{"compound": "gas-phase reaction Sc(NMe2)3 + NH3 → Sc(NH2)(NMe2)2 + HNMe2", "method": "PBE0-D3(BJ)", "remark": "not checked against measurements; the saddle lies below the separated products; the reactants first form a complex; the barrier from the reactants' complex may be much higher", "activation enthalpy at 298 K (one step, from separated reactants) [kJ/mol]": -59.0, "activation entropy at 298 K and 1 bar (one step, from separated reactants) [J/(mol K)]": -140}
{"compound": "gas-phase reaction Zr(SiH3)(NMe2)3 → Zr(SiH3)(NMe2)2 + NMe2", "method": "a collision-limit estimate on ωB97M-V//PBE0-D3(BJ)", "remark": "not checked against measurements", "log10 of an upper bound on the high-pressure rate constant in s⁻¹ (200 °C)": -22.5, "log10 of an upper bound on the high-pressure rate constant in s⁻¹ (300 °C)": -15.0, "log10 of an upper bound on the high-pressure rate constant in s⁻¹ (400 °C)": -9.7}
{"compound": "a-Ga2O3", "system": "O atom (neighbours Ga at 1.79 Å (which has 4 O), Ga at 1.91 Å (5 O), Ga at 2.19 Å (4 O); 2.47 Å from the defect) at an O vacancy holding one H (charge -1; as H on metal; the missing O was bonded to 3 Ga; nearest metals Ga at 1.7 Å, Ga at 1.9 Å, Ga at 2.2 Å, Ga at 2.7 Å and Ga at 3.2 Å)", "method": "r2SCAN", "remark": "such values missed their lab check; a learned potential made the glass; metals trap two of the electrons, and in HSE06 such forms are almost never as stable as charge +1", "quadrupole coupling C_Q of ¹⁷O [MHz]": 5.43, "field-gradient asymmetry η": 0.65}
{"compound": "hexagonal La2O3", "space_group": "P-3m1", "system": "N on O's site next to N on O's site, in its lowest form at each charge", "method": "r2SCAN", "remark": "the supercell may bias an open shell's anisotropy; not checked against measurements", "slope of the formation energy with tensile biaxial strain in the (001) plane (charge +2, Fermi level at the valence band top) [meV/%]": -51, "slope of the formation energy with tensile strain under uniaxial stress along [100] (charge +2, Fermi level at the valence band top, minimum over orientations) [meV/%]": -27, "slope of the formation energy with tensile strain under uniaxial stress along [100] (charge +2, Fermi level at the valence band top, maximum over orientations) [meV/%]": 0}
{"compound": "elementary step SiH2N(CH3)2* → N(CH3)2* + SiH2* over the Si termination of hexagonal MoSi2(10-11)", "method": "optB88-vdW//rev-vdW-DF2", "remark": "the same calculation in rev-vdW-DF2 missed its lab check; the surface itself rearranges; further bonds break past the saddle", "activation barrier from the adsorbed reactant [eV]": 0.36}
{"compound": "electron-induced dipolar dissociation of gaseous CoH2Cl into Cl⁻ and rearranged CoH2⁺", "method": "CCSD(T)//ωB97X-D3(BJ)", "remark": "not checked against measurements; some of this molecule's thresholds have a large triples correction; a ground state's spin is unsure; a species has a lower, rearranged form", "thermochemical threshold energy at 0 K [eV]": 6.56}
{"compound": "polar orthorhombic (Pca21) ZrO2 with Zn on 3.12% of the cation sites and compensating vacancies on 1.56% of the O sites", "system": "(001) film at 0% biaxial strain, one quasi-random Zr31ZnO63 cell, single domain, axis 1 the long one and 3 along the polarization as counted from fluorite", "method": "r2SCAN", "remark": "not checked against measurements", "elastic constant C44 [GPa]": 78, "elastic constant C55 [GPa]": 74, "elastic constant C66 [GPa]": 109}
{"compound": "amorphous Al2O3 slab terminated by 7.2 F per nm²", "system": "MoOCl4 adsorbed, 1.11 nm² cell", "method": "HSE06-D3(BJ)//r2SCAN+rVV10", "remark": "not checked against measurements; includes a rearrangement of the surface; one patch of a glass that a learned potential made; the slab has a lower form", "molecular adsorption energy (negative if bound) [eV]": -1.35}
{"compound": "substrate-free Hf0.5Zr0.5O2 film 6 cation layers thick, cut parallel to the (-111) plane of the monoclinic P21/c crystal", "system": "Hf and Zr in alternate planes, bare, doped with 2 N for O and 1 O vacancy per 44 Å² cell, dopants in the second cation layer", "method": "LDA on r2SCAN+rVV10 geometries", "remark": "the same calculation in r2SCAN+rVV10 missed its lab check; includes a move of the O vacancy to the surface", "segregation energy from the film's middle (negative if favorable) [eV per N]": -0.543}
{"compound": "clean (100) surface of copper", "system": "aniline adsorbed, 1.01 nm² cell", "method": "transition-state theory on r2SCAN+rVV10", "Arrhenius activation energy of molecular desorption (250 °C) [eV]": 1.37, "log10 of the prefactor of molecular desorption in s⁻¹ (250 °C)": 17.7, "log10 of the rate constant of molecular desorption in s⁻¹ (150 °C)": 1.3, "log10 of the rate constant of molecular desorption in s⁻¹ (250 °C)": 4.4, "log10 of the rate constant of molecular desorption in s⁻¹ (350 °C)": 6.6, "log10 of the rate constant of molecular desorption in s⁻¹ (450 °C)": 8.0}
{"compound": "clean (110) surface of tungsten", "system": "reaction Hf(NMe2)4 → Hf(NMe2)3* + NMe2* (Hf(NMe2)4 = tetrakis(dimethylamido)hafnium) at a full inhibitor layer of C6H6 (bound by C6H6 → C6H5* + ½ H2; 2.7 per nm²), 1.48 nm² cell, gas at 10 Pa", "method": "transition-state theory on rev-vdW-DF2//r2SCAN+rVV10", "remark": "not checked against measurements; from a constrained structure, not a true saddle; the final products' energy is unknown; the inhibitors move aside, over an unknown barrier; with estimated vibrations", "log10 of the net rate per site in s⁻¹, ignoring competing reactions (150 °C)": -33.6, "log10 of the net rate per site in s⁻¹, ignoring competing reactions (250 °C)": -28.6, "log10 of the net rate per site in s⁻¹, ignoring competing reactions (350 °C)": -25.1}
{"compound": "the gas-phase dissociation SnF3(NH2)⁻ → SnF2(NH2)⁻ + F", "method": "ωB97M-V//ωB97X-D3(BJ)", "remark": "not checked against measurements", "dissociation energy at 0 K [eV]": 3.16}
{"compound": "Ag adatom on a freestanding 2H-MoSe2 monolayer", "method": "HSE06", "remark": "not checked against measurements", "binding energy of the free neutral atom to the sheet (positive if bound) [eV]": 0.37}
{"compound": "the aqueous cleavage of the Ge-O bond of Ge(OH)3-OSiH3 (a cluster model of SiGe's oxide) by acid hydrolysis with H3O⁺", "system": "3 further explicit waters, etchant at 1 mol/L, associative path", "method": "B3LYP-D4/C-PCM", "remark": "this method missed its lab check; probably too high, as the hydronium must stay beside the bond", "Gibbs energy rise at 25 °C (between the two points that set ωB97M-V's barrier) [kJ/mol]": 58.9}
{"compound": "α-cristobalite SiO2(101) terminated by 4.9 non-geminal single silanol groups per nm²", "system": "reaction O-H* + GaMe3 → O-GaMe2* + CH4 (first ligand exchange), 1.63 nm² cell", "method": "transition-state theory on RPBE//r2SCAN+rVV10", "remark": "r2SCAN+rVV10 missed its lab check on barriers", "log10 of the rate of crossing the barrier in s⁻¹ (from the gas at 1 Torr, per free site, 100 °C)": -10.0, "log10 of the rate of crossing the barrier in s⁻¹ (from the gas at 1 Torr, per free site, 200 °C)": -7.8, "log10 of the rate of crossing the barrier in s⁻¹ (from the gas at 1 Torr, per free site, 300 °C)": -6.3, "log10 of the rate of crossing the barrier in s⁻¹ (from the gas at 1 Torr, per free site, 400 °C)": -5.3}
{"compound": "tetragonal (P42/nmc) Hf0.5Zr0.5O2:Y with Y at a cation-site fraction of 12.5% and compensating V_O at an O-site fraction of 3.12%", "system": "clamped to the polar phase's (111) plane at 0% biaxial strain, in its own lowest orientation, one quasi-random Hf14Zr14Y4O62 cell", "method": "r2SCAN+rVV10", "remark": "this method missed its lab check; the tetragonal cell is distorted, and is tetragonal only on average", "mean static permittivity (at fixed strain)": 26.5, "static permittivity normal to the film (at fixed strain, with its fourfold axis at about 55° to the film's normal)": 25.8, "lowest principal static permittivity (at fixed strain)": 25.4, "middle principal static permittivity (at fixed strain)": 26.0, "highest principal static permittivity (at fixed strain)": 28.1}
{"compound": "O(2×1)/Mo(110) with threefold-hollow adsorption at θ_O = 0.5", "system": "C atom (bonded to 3 H and C; one of 2 alike) of intact adsorbed iPrOH, coverage 0.89 per nm²", "method": "PBEsol ΔSCF on r2SCAN+rVV10 geometries", "remark": "the hole is probably overscreened in this small cell", "core-level C 1s binding energy (from the Fermi level, calibrated to one measured line) [eV]": 285.32}
{"compound": "bare ruthenium(0001) versus amorphous SiO2, OH coverage 4.1 nm⁻²", "system": "initial uptake of (2,4-dimethylpentadienyl)(ethylcyclopentadienyl)ruthenium after the inhibitor aniline (100 Pa; a layer with a one-molecule gap in each cell wherever it stays), precursor at 10 Pa", "method": "transition-state theory on optB88-vdW//r2SCAN+rVV10 (no better than guessing on published processes)", "remark": "r2SCAN+rVV10 missed its lab check on sticking probabilities; first steps on ideal surfaces, not a film's selectivity; one patch of a glass that a learned potential made; the limits are for a further step that takes 1 s or no time; the slab has a lower form; this approach missed its lab check on selectivity; uptake on Ru(0001) may be too high; uptake on SiO2 is rough", "lower limit of log10 of the uptake rate on Ru(0001) over that on SiO2 (150 °C)": 0.0, "upper limit of log10 of the uptake rate on Ru(0001) over that on SiO2 (150 °C)": 4.3}
{"compound": "monoclinic zirconia", "space_group": "P21/c", "system": "Ru_Zr center, net spin 3 μB at charge +1 and 2 μB at charge 0", "method": "HSE06", "transition level above valence band (+1/0) [eV]": 1.91, "transition level below conduction band (+1/0) [eV]": 3.38}
{"compound": "Al2O3 on As-terminated GaAs(001)", "system": "O atom (bonded to 3 Al at 1.71 to 1.91 Å; 1.9 Å into the amorphous Al2O3 from the interface) in a stack", "method": "HSE06 ΔSCF", "remark": "atoms' shifts narrowly missed their lab check; one small model of the interface", "core-level O 1s binding-energy shift (relative to the mean line inside the amorphous Al2O3) [eV]": -0.56}
{"compound": "low-k organosilicate glass (SiCOH) with a 1:1 CH3:Si ratio (Si22C22O33H66 supercell)", "system": "reaction Si-O + HCl → Si-Cl + H-O of one molecule with one Si-O bond, lowest found in a search over such bonds", "method": "PBE0-D3(BJ) on r2SCAN+rVV10 geometries", "remark": "barely checked against measurements; the glass is a bond-switching model; probably about 0.2 eV too low, to judge by coupled cluster on molecules", "transition-state energy (relative to the free gas and the empty glass) [eV]": 0.81}
{"compound": "Ba2Mg3Si4", "space_group": "C2/m", "system": "r2SCAN structure, axes b < a < c", "method": "r2SCAN + Boltzmann transport with a constant mean free path", "remark": "this method missed its lab check; a component's sign depends on the scattering that is assumed; the bands' parts of the mean Hall coefficient nearly cancel, so unequal scattering could change even its sign", "ordinary weak-field Hall coefficient at 295 K (negative if electron-like) (averaged over directions) [×10⁻¹⁰ m³/C]": 4.01}
{"compound": "bare GaP(110)", "system": "reaction N (adatom) + P (top layer) → N (top layer) + P (adatom) (an adatom's exchange into the top layer), 1.25 nm² cell", "method": "rev-vdW-DF2//r2SCAN+rVV10", "remark": "not checked against measurements", "reaction energy [eV]": 0.58, "reaction energy (to the product, at the best site found) [eV]": -0.19}
{"compound": "gas-phase reaction Si(nPr)4 → SiH(nPr)3 + propene", "method": "CCSD(T)//PBE0-D3(BJ)", "remark": "not checked against measurements", "activation enthalpy at 298 K (one step) [kJ/mol]": 348.4}